Calculated properties

α-cristobalite SiO2 (101) with silanol number α_OH = 4.9 nm⁻² (single silanols), N atom (in C4H12N2P; bonded to 2 C and P; one of 2 alike) of the adsorbed product of the step O-H* + P(NMe2)3 → O-P(NMe2)2* + HNMe2, coverage 0.61 per nm²
functional: HSE06 ΔSCF on r2SCAN+rVV10 geometries
remark: its lab check passed, but had no case like this; the product may have lower forms
N 1s core-level binding energy (CLBE, from the surface's pre-adsorption vacuum level, aligned to one measured peak): 404.72 eV

Ga-Zn-O in the amorphous phase (Ga:Zn at. ratio 2:1), Ga atom (with a share of the trapped electrons; neighbours O at 1.84, 1.91 and 2.28 Å; nearest metal Zn at 2.36 Å; 3.2 Å from the defect) at interstitial H (charge -1; as a hydroxyl; nearest metals Ga at 2.4 Å, Zn at 2.5 Å, Zn at 2.6 Å, Zn at 2.6 Å and Ga at 2.7 Å)
functional: r2SCAN ΔSCF
remark: not checked against measurements; a learned potential made the glass; metals trap two of the electrons; includes a lasting rearrangement of the glass; without the cell's charged background, about 0.2 eV higher per unit of positive charge
Ga 2p binding energy relative to the average for gallium in the defect-free film: -0.37 eV

amorphous In-Ga-Zn oxide (In:Ga:Zn = 10:1:1), In atom (bonded to 5 O; 2.67 Å from the defect) at interstitial H (charge -1; as a hydroxyl; nearest metals In at 2.3 Å, Zn at 2.4 Å, In at 2.5 Å, In at 2.7 Å and In at 2.9 Å)
functional: r2SCAN
remark: such values missed their lab check, which had only other elements; a learned potential made the glass; it may ionize in a larger cell; metals trap two of the electrons, and in HSE06 such forms are almost never as stable as charge +1; includes a lasting rearrangement of the glass
¹¹⁵In quadrupolar coupling constant C_Q: 150 MHz
electric field gradient asymmetry parameter: 0.74

a shorted capacitor of tetragonal (P4mm) BaTiO3 (001) between Pt(001) electrodes, 17 cation planes thick, ending in BaO, fcc Pt strained to fit the film, abrupt single-domain model, with Pb in place of all the outermost cations at its top interface, polarized toward the top interface
functional: RPBE on r2SCAN+rVV10 geometries
remark: not checked against measurements
E_z in the film (+z along the out-of-plane polarization): -0.3 MV/cm

monoclinic HfO2 in P21/c, Sc on Hf's site next to Si on Hf's site, charge 0, spin 1/2, about C1 symmetry
functional: DD-PBE0 on HSE06 geometries
remark: a lower, rearranged state exists
total spin population on the Hf atoms: -0.02 electrons
total spin population on the O atoms: 1.02 electrons
total spin population on the Sc atoms: 0.00 electrons
total spin population on the Si atoms: 0.00 electrons

Mg substituting for Al at the (112)[1-10] symmetric tilt grain boundary in θ-CuAl2, 1.21 solute atoms per nm²
functional: PBEsol + Landauer transport
remark: the same calculation in r2SCAN missed its lab check on pure metals' clean boundaries; may include another fault beside the boundary; a lower structure may exist; may not be converged
increase in resistance-area product over the clean boundary: 0.016 fΩ m²
area-specific resistance: 0.532 fΩ m²
average electron reflection coefficient: 35.3 %
Landauer conductance per unit area: 0.6647 ×10¹⁵ S/m²

ordered Hf0.5Zr0.5O2 in Pc, complex of a scandium atom occupying a hafnium lattice site and a titanium atom occupying a hafnium lattice site (ScHf–TiHf), polar orthorhombic phase, Hf and Zr in alternate (001) planes, charge 0, spin 1/2, about C1 symmetry, nucleus: Sc with 7 O at 2.10 to 2.32 Å, part of the defect, 2.16 Å from the atom with the most spin
functional: r2SCAN on HSE06 geometries
remark: transition-metal guests' couplings missed their lab check; a lower, rearranged state exists
a_iso(⁴⁵Sc): -16.7 MHz
anisotropic hyperfine constant b of ⁴⁵Sc (A∥ = a + 2b): 0.13 MHz

threefold-coordinated Ge atom with one dangling bond and three Ge neighbours, near the interface between HfO2 and Ge(001), 0.7 Å into the Ge from interface 2, the lower (001) face of Ge against HfO2, total charge 0, reaction: Ge-H + H2O → Ge-OH + H2
functional: r2SCAN + transition-state theory with a kT/h prefactor
remark: one path at one site in one model; may include a change elsewhere in the stack; not checked against measurements
log10 of the forward rate constant (s⁻¹) from the ZPE-corrected barrier at 125 °C: -2.7
log10 of the forward rate constant (s⁻¹) from the ZPE-corrected barrier at 400 °C: 3.9
log10(k_rev/s⁻¹) with zero-point energy correction at 125 °C: -7.9
log10(k_rev/s⁻¹) with zero-point energy correction at 400 °C: 0.8

clean platinum (111) surface, ordered monolayer of the alkyne C14H26 (R-C≡CH → RCC* + ½ H2, R = dodecyl), 5 molecules per nm², 1 per cell
functional: optB88-vdW on rev-vdW-DF2 geometries
remark: not checked against measurements; noisy by about 0.05 eV
work function of the unfunctionalized surface: 5.99 eV

amorphous In-Zn oxide (In:Zn = 1:1), Zn atom (bonded to 3 O; to 4 O without the defect; 2.39 Å from the defect) at an O vacancy (charge +2; the missing O was bonded to 1 In and 2 Zn; nearest metals Zn at 2.0 Å, In at 2.1 Å, Zn at 2.4 Å, Zn at 3.4 Å and Zn at 3.4 Å)
functional: r2SCAN
remark: not checked against measurements; a learned potential made the glass; includes a lasting rearrangement of the glass; without the cell's charged background, about 0.2 eV higher per unit of positive charge; with the core hole its sign may differ
initial-state Zn 1s binding energy relative to the average for zinc in the defect-free film: 0.75 eV
initial-state Zn 1s core-level shift (CLS) from the same atom's binding energy in the pristine structure: 0.81 eV

gaseous Ga(CH2SiMe3)3 (CH2SiMe3 has SMILES C[Si](C)(C)[CH2-]), from the crystal with space group P-1, 2 formula units per primitive cell, hypothetical packing copied from the In analogue
functional: rev-vdW-DF2
lowest harmonic vibrational frequency: 15 cm⁻¹

non-crystalline In–Ga–Zn oxide with [In]:[Ga]:[Zn] = 3:2:1, O atom (bonded to 3 In and 1 Ga; 3.46 Å from the defect) at interstitial H (charge -1; as H on metal; nearest metals In at 1.8 Å, In at 1.9 Å, In at 2.7 Å, In at 3.0 Å and Zn at 3.2 Å)
functional: HSE06 on r2SCAN geometries
remark: such values missed their lab check; a learned potential made the glass; usually not the lowest form at this charge
NQCC C_Q for ¹⁷O: 2.43 MHz

Si2N2O in Cmc2_1, complex of a nitrogen antisite on the oxygen site and the hydrogen interstitial (N_O–H_i), in its lowest form at each charge
functional: r2SCAN
remark: the pair may not be bound; not checked against measurements
relaxation volume in charge state -2 with the Fermi level at the valence band maximum: 12.7 Å³
relaxation volume ΔV_rel of the -2 charge state, Fermi energy at the conduction band edge: -8.5 Å³
dE_f/dε_∥ ((001) biaxial strain, tension positive, charge state -2, E_F = E_VBM): -245 meV/%
strain sensitivity of the charged-state formation energy at the VBM, q = -2, uniaxial tensile stress along [100], signed per unit tensile strain: -180 meV/%

Cu in Fm-3m, cleavage fracture on a (100) plane decorated with Ca_Cu substitutional defects, 3.92 Ca per nm² or 1 per 4 primitive cells of the plane, neutral cell, cut between atomic planes 1.79 Å apart
functional: RPBE on rescaled r2SCAN geometries
remark: not checked against measurements
relaxed cleavage energy (sum over both faces): 1.242 J/m2

bare Si0.5Ge0.5(100), with buckled dimers (p(2×2)), etch step CH3Cl(g) → CH3 (on 1 Ge) + Cl (on 1 Si) (CH3Cl breaking its C-Cl bond), 1.22 nm² cell
functional: transition-state theory on RPBE//r2SCAN+rVV10
remark: not checked against measurements; one random arrangement of the alloy
common logarithm of the rate in s⁻¹ per empty site for crossing the barrier from the gas at 1 Torr and 600 °C: 0.4

MgO in Fm-3m, Sc on Mg's site next to Sc on Mg's site, in its lowest form at each charge
functional: HSE06
remark: not checked against measurements
donor level (+/0) above E_v: 6.05 eV
dε(+1/0)/dP, referenced to the VBM: 8 meV/GPa
linear pressure coefficient of E_CBM − ε(+1/0): 57 meV/GPa